According to r2SCAN+D3(BJ), MoSeTe (Pm) (-1.5% (001) biaxial strain, out-of-plane dimension fixed) has a density of states within about 0.4 eV of the Fermi level of 0.264 states/eV per atom, an energy relative to the unstrained cell of 6.926 meV/atom and a mean in-plane stress, positive in tension of -3.111 GPa.
According to DFT (LDA), Nb2V2Pt (P2/m) has a density of states within about 0.4 eV of the Fermi level of 1.173 states/eV per atom.
According to DFT-PBEsol, HfPtCuIn (P42/mmc) has a density of states within about 0.4 eV of the Fermi level of 0.509 states/eV per atom and an energy relative to the F-43m order of 150.2 meV/atom.
According to r2SCAN+rVV10, W2Pt2Se5Te3 (P3m1) has a density of states within about 0.4 eV of the Fermi level of 0.323 states/eV per atom.
According to DFT-PBEsol, CdGd3O (R-3m) has a density of states within about 0.4 eV of the Fermi level of 1.147 states/eV per atom, a shear modulus (Hill average) of 47.78 GPa, a Young's modulus (Hill average) of 119.5 GPa, an elastic constant C11 of 141.4 GPa, an elastic constant C12 of 48.12 GPa and an elastic constant C13 of 50.61 GPa.
At the MVS level, V2RhAuNi8 (P-4m2) shows a density of states within about 0.4 eV of the Fermi level of 1.042 states/eV per atom.
At the DFT (r2SCAN) level, Mo3NbSe8 (P-6m2) shows a density of states within about 0.4 eV of the Fermi level of 0.222 states/eV per atom.
According to HSEsol, Co5Pt6 (Immm) (remark: doubtful: it relaxed to a cell whose proportions differ from the given one's by over 8%) has a density of states within about 0.4 eV of the Fermi level of 0.366 states/eV per atom, a spin polarisation near the Fermi level of -30.76 % and a largest spin moment on one atom of 2.453 μB.
At the DFT-PBEsol level, MgCd3S3Se (Pmmm) shows a density of states within about 0.4 eV of the Fermi level of 0.158 states/eV per atom.
According to vdW-DF2, Ag2Sn2SiGeSe8 (C2) (-3% biaxial strain in the (010) plane) has a density of states within about 0.4 eV of the Fermi level of 0.367 states/eV per atom.
At the WC level, TaMo15 (Pm-3m) shows a density of states within about 0.4 eV of the Fermi level of 0.613 states/eV per atom.
At the DFT-PBEsol level, MnFe8Pt2Ni (Pmm2) (remark: doubtful) shows a density of states within about 0.4 eV of the Fermi level of 1.135 states/eV per atom, a spin polarisation near the Fermi level of -15.31 % and a largest spin moment on one atom of 2.648 μB.
According to BLYP, Ga4Al2N5As (Cm) (remark: doubtful) has a density of states within about 0.4 eV of the Fermi level of 0.038 states/eV per atom.
According to DFT (r2SCAN), Sn3CuNi2 (R-3c) (in the Sn3CuAg2 lattice) has a density of states within about 0.4 eV of the Fermi level of 0.602 states/eV per atom, a shear modulus (Hill average) of 24.00 GPa, a Young's modulus (Hill average) of 56.25 GPa, an elastic constant C11 of 56.23 GPa, an elastic constant C12 of 12.60 GPa and an elastic constant C13 of 14.88 GPa.
At the MS-B86bl level, HfZn3AlGa2 (C2/m) (C2/m site ordering, fraction of unlike pairs = 67%) shows a density of states within about 0.4 eV of the Fermi level of 0.286 states/eV per atom.
According to optPBE-vdW, güggenite (MgCu2O3) (+0.5% uniaxial strain parallel to [100]) (remark: doubtful: the average over energy may be far from the value at the Fermi level itself, and can even change the other way) has a density of states within about 0.4 eV of the Fermi level of 0.388 states/eV per atom.
According to AM05, Cs2CrClBr5 (I4mm) (antiferromagnetic order between adjacent (110) planes) has a density of states within about 0.4 eV of the Fermi level of 0.979 states/eV per atom and a largest spin moment on one atom of 2.238 μB.
According to DFT (r2SCAN), Ta3Nb5N8 (P-6m2) (P-6m2 order with 19% unlike pairs) has a density of states within about 0.4 eV of the Fermi level of 0.095 states/eV per atom and an energy relative to the P3m1 order of -0.735 meV/atom.
At the r2SCAN-L level, Hf5S2Se4Te4 (P3m1) shows a density of states within about 0.4 eV of the Fermi level of 0.201 states/eV per atom.
At the N12 level, Co3GaAl2 (I4/mmm) (I4/mmm site ordering, fraction of unlike pairs = 56%) shows a density of states within about 0.4 eV of the Fermi level of 0.542 states/eV per atom and an energy relative to the P4/mmm order of 3.056 meV/atom.
According to optB88-vdW, Co3Ni8 (C2/m) has a density of states within about 0.4 eV of the Fermi level of 1.292 states/eV per atom, a spin polarisation near the Fermi level of -65.84 % and a largest spin moment on one atom of 1.653 μB.
According to DFT-PBEsol, Ta6Al7 (R-3m) (-2% uniaxial strain parallel to [11-20]) has a density of states within about 0.4 eV of the Fermi level of 0.581 states/eV per atom, an energy relative to the unstrained cell of 5.519 meV/atom and a uniaxial stress, positive in tension of -5.674 GPa.
According to DFT (r2SCAN), TaMoFe4 (P-3m1) (-1.2% biaxial strain in the (0001) plane) has a density of states within about 0.4 eV of the Fermi level of 1.003 states/eV per atom, a spin polarisation near the Fermi level of -5.13 % and a largest spin moment on one atom of 2.256 μB.
According to rev-vdW-DF2, ZrWMo2S8 (P-6m2) has a density of states within about 0.4 eV of the Fermi level of 0.145 states/eV per atom.
According to DFT-PBEsol, Hf2ZrPd4Ge2Si2 (Immm) has a density of states within about 0.4 eV of the Fermi level of 0.333 states/eV per atom.
At the DFT-PBEsol level, Ba3Al2GeSi (C2/c) shows a density of states within about 0.4 eV of the Fermi level of 0.526 states/eV per atom and an energy relative to the Imm2 order of -0.225 meV/atom.
At the DFT-PBEsol level, LuSe2 (Pmmn) (+3% uniaxial strain parallel to [100]) (remark: doubtful: the cells may differ in a second way, such as a distortion that only some of them made, so their differences needn't come from the stated change) shows a density of states within about 0.4 eV of the Fermi level of 0.072 states/eV per atom and a uniaxial stress, positive in tension of 1.273 GPa.
According to DFT (r2SCAN), Co2PtAl4 (R3m) (R3m site ordering, fraction of unlike pairs = 50%) has a density of states within about 0.4 eV of the Fermi level of 0.443 states/eV per atom and an energy relative to the R-3m order with 100% unlike pairs of -66.74 meV/atom.
According to DFT (r2SCAN), Ti4VGe3 (I4/mcm) has a density of states within about 0.4 eV of the Fermi level of 0.778 states/eV per atom.
According to TM, 4Hb-TaSe2 (P63/mmc) has a density of states within about 0.4 eV of the Fermi level of 0.547 states/eV per atom.
At the r2SCAN+D3(BJ) level, TiSn2Te6 (R-3) (R3 order with 67% unlike pairs) shows a density of states within about 0.4 eV of the Fermi level of 0.668 states/eV per atom and an energy relative to the R-3 order with 67% unlike pairs of 4.234 meV/atom.
At the DFT-PBEsol level, Sc4Co2PdZn (R-3m) (spins ferromagnetic) shows a density of states within about 0.4 eV of the Fermi level of 0.679 states/eV per atom, a largest spin moment on one atom of 0.011 μB and a spin polarisation near the Fermi level of 0.79 %.